Simulation summary

We ran HSE06 hybrid DFT on a missing Zn atom neighboring a S substitutional on O (v<sub>Zn</sub>–S<sub>O</sub>) in ZnO (charge -1, spin 1/2, about Cs symmetry, nucleus: O with 3 Zn at 1.89 to 1.90 Å, 3.01 Å from the atom with the most spin, mean of 2 alike) (remark: this charge is never the stable one) and found that its principal ¹⁷O hyperfine value (smallest in size) is -5.31 MHz, its principal ¹⁷O hyperfine value (middle in size) is -5.43 MHz, its principal ¹⁷O hyperfine value (largest in size) is -48.4 MHz and its core-polarization part of the isotropic ¹⁷O hyperfine coupling is 12.4 MHz.

When a Ta substitutional on Hf neighboring a La substitutional on Zr (Ta<sub>Hf</sub>–La<sub>Zr</sub>) in ordered Hf<sub>0.5</sub>Zr<sub>0.5</sub>O<sub>2</sub> in Pc (polar orthorhombic phase, Hf and Zr in alternate (001) planes, charge -1, spin 1/2, about C1 symmetry, nucleus: O with 1 Ta at 2.07 Å, 2 Zr at 2.13 to 2.25 Å and 1 Hf at 2.29 Å, 2.07 Å from the atom with the most spin) is calculated with HSE06 hybrid DFT, the principal ¹⁷O hyperfine value (smallest in size) is 4.33 MHz, the principal ¹⁷O hyperfine value (middle in size) is -4.34 MHz, the principal ¹⁷O hyperfine value (largest in size) is 6.00 MHz and the core-polarization part of the isotropic ¹⁷O hyperfine coupling is 0.68 MHz.

We ran HSE06 hybrid DFT on a W substitutional on Hf neighboring a Ba substitutional on Hf (W<sub>Hf</sub>–Ba<sub>Hf</sub>) in monoclinic HfO<sub>2</sub> in P2<sub>1</sub>/c (charge +1, spin 1/2, about C1 symmetry, nucleus: O with 3 Hf at 2.05 to 2.12 Å, 2.65 Å from the atom with the most spin) (remark: a lower, rearranged state exists) and found that its principal ¹⁷O hyperfine value (smallest in size) is -2.24 MHz, its principal ¹⁷O hyperfine value (middle in size) is -2.38 MHz, its principal ¹⁷O hyperfine value (largest in size) is -14.9 MHz and its core-polarization part of the isotropic ¹⁷O hyperfine coupling is 3.31 MHz.

We ran HSE06 hybrid DFT on the H interstitial neighboring a Sc substitutional on Zr (H<sub>i</sub>–Sc<sub>Zr</sub>) in monoclinic ZrO<sub>2</sub> (charge +1, spin 1/2, about C1 symmetry, nucleus: O with 3 Zr at 2.06 to 2.15 Å, 2.74 Å from the atom with the most spin) (remark: a lower, rearranged state exists) and found that its principal ¹⁷O hyperfine value (smallest in size) is 1.38 MHz, its principal ¹⁷O hyperfine value (middle in size) is 1.73 MHz, its principal ¹⁷O hyperfine value (largest in size) is -18.2 MHz and its core-polarization part of the isotropic ¹⁷O hyperfine coupling is 5.50 MHz.

When an Y substitutional on Al neighboring a Cl substitutional on O (Y<sub>Al</sub>–Cl<sub>O</sub>) in α-Al<sub>2</sub>O<sub>3</sub> (charge 0, spin 1/2, about C1 symmetry, nucleus: O with 3 Al at 1.83 to 1.97 Å and 1 Y at 2.35 Å, 2.35 Å from the atom with the most spin) is calculated with HSE06 hybrid DFT (remark: this charge is never the stable one), the principal ¹⁷O hyperfine value (smallest in size) is -11.4 MHz, the principal ¹⁷O hyperfine value (middle in size) is -11.4 MHz, the principal ¹⁷O hyperfine value (largest in size) is -17.9 MHz and the core-polarization part of the isotropic ¹⁷O hyperfine coupling is 0.92 MHz.

When an Ag substitutional on Ti (Ag<sub>Ti</sub>) in tetragonal SrTiO<sub>3</sub> (charge -2, spin 1/2, about Ci symmetry, nucleus: O with 1 Ti at 1.76 Å, 1 Ag at 2.24 Å and 3 Sr at 2.50 to 3.01 Å, 2.24 Å from the atom with the most spin, mean of 2 alike) is calculated with HSE06 hybrid DFT (remark: some of the distortion may be the host's own), the principal ¹⁷O hyperfine value (smallest in size) is -1.08 MHz, the principal ¹⁷O hyperfine value (middle in size) is -1.20 MHz, the principal ¹⁷O hyperfine value (largest in size) is -7.84 MHz and the core-polarization part of the isotropic ¹⁷O hyperfine coupling is 1.50 MHz.

We ran HSE06 hybrid DFT on N on O's site next to a vacancy of Y in cubic Y2O3 in Ia-3 (charge -3, spin 1/2, on the Y site with 6 O at a mean 2.28 Å, about C1 symmetry, nucleus: O with 3 Y at 2.13 to 2.23 Å, 3.25 Å from the atom with the most spin) and found that its principal ¹⁷O hyperfine value (smallest in size) is -0.42 MHz, its principal ¹⁷O hyperfine value (middle in size) is -0.69 MHz, its principal ¹⁷O hyperfine value (largest in size) is -6.63 MHz and its core-polarization part of the isotropic ¹⁷O hyperfine coupling is 1.63 MHz.

When the Cu interstitial neighboring a C substitutional on O (Cu<sub>i</sub>–C<sub>O</sub>) in alpha-quartz SiO<sub>2</sub> (charge +2, spin 1/2, about C1 symmetry, nucleus: O with 2 Si at 1.58 to 1.64 Å, 2.81 Å from the atom with the most spin) is calculated with HSE06 hybrid DFT (remark: may be spin-contaminated), the principal ¹⁷O hyperfine value (smallest in size) is -2.01 MHz, the principal ¹⁷O hyperfine value (middle in size) is -3.18 MHz, the principal ¹⁷O hyperfine value (largest in size) is -22.4 MHz and the core-polarization part of the isotropic ¹⁷O hyperfine coupling is 5.53 MHz.

We ran HSE06 hybrid DFT on a Ru substitutional on Ge (Ru<sub>Ge</sub>) in rutile GeO<sub>2</sub> in P4<sub>2</sub>/mnm (charge 0, spin 1, about D2h symmetry, nucleus: O with 2 Ge at 1.88 Å and 1 Ru at 1.95 Å, 1.95 Å from the atom with the most spin, mean of 2 alike) and found that its principal ¹⁷O hyperfine value (smallest in size) is 3.26 MHz, its principal ¹⁷O hyperfine value (middle in size) is 6.88 MHz, its principal ¹⁷O hyperfine value (largest in size) is -9.25 MHz and its core-polarization part of the isotropic ¹⁷O hyperfine coupling is 4.46 MHz.

We ran HSE06 hybrid DFT on a Na substitutional on Mg neighboring a B substitutional on Mg (Na<sub>Mg</sub>–B<sub>Mg</sub>) in MgO (charge -1, spin 1/2, about Cs symmetry, nucleus: O with 5 Mg at 1.96 to 2.05 Å, 2.76 Å from the atom with the most spin) and found that its principal ¹⁷O hyperfine value (smallest in size) is -35.6 MHz, its principal ¹⁷O hyperfine value (middle in size) is -35.6 MHz, its principal ¹⁷O hyperfine value (largest in size) is -47.6 MHz and its core-polarization part of the isotropic ¹⁷O hyperfine coupling is 2.43 MHz.

When a missing Zr atom neighboring a F substitutional on O (v<sub>Zr</sub>–F<sub>O</sub>) in zircon-type ZrSiO<sub>4</sub> (charge 0, spin 1/2, about C1 symmetry, nucleus: O with 1 Si at 1.63 Å and 2 Zr at 2.13 to 2.29 Å, 2.84 Å from the atom with the most spin) is calculated with HSE06 hybrid DFT (remark: this charge is never the stable one), the principal ¹⁷O hyperfine value (smallest in size) is -0.10 MHz, the principal ¹⁷O hyperfine value (middle in size) is -0.22 MHz, the principal ¹⁷O hyperfine value (largest in size) is -11.9 MHz and the core-polarization part of the isotropic ¹⁷O hyperfine coupling is 2.96 MHz.

When a Sb substitutional on La (Sb<sub>La</sub>) in hexagonal La<sub>2</sub>O<sub>3</sub> in P-3m1 (charge -1, spin 1/2, about Cs symmetry, nucleus: O with 5 La at 2.43 to 2.82 Å, 2.8 Å from the atom with the most spin) is calculated with HSE06 hybrid DFT (remark: this charge is never the stable one), the principal ¹⁷O hyperfine value (smallest in size) is -13.0 MHz, the principal ¹⁷O hyperfine value (middle in size) is -13.5 MHz, the principal ¹⁷O hyperfine value (largest in size) is -35.3 MHz and the core-polarization part of the isotropic ¹⁷O hyperfine coupling is 5.98 MHz.